Simulation summary

When an In atom (with a share of the trapped electrons; neighbours O at 2.12, 2.14, 2.16 and 2.27 Å; nearest metal In at 2.86 Å; 4.28 Å from the defect) at interstitial H (charge -1; as a hydroxyl; nearest metals Ga at 2.4 Å, Ga at 2.5 Å, In at 2.7 Å, Ga at 2.8 Å and In at 3.0 Å) in non-crystalline In-Ga oxide of metal composition In:Ga = 3:1 is calculated with r²SCAN (remark: such values missed their lab check, which had only other elements; a learned potential made the glass; it may ionize in a larger cell; metals trap two of the electrons, and in HSE06 such forms are almost never as stable as charge +1; includes a lasting rearrangement of the glass), the ¹¹⁵In NMR quadrupolar coupling parameter C_Q is -67 MHz and the EFG tensor asymmetry is 0.43.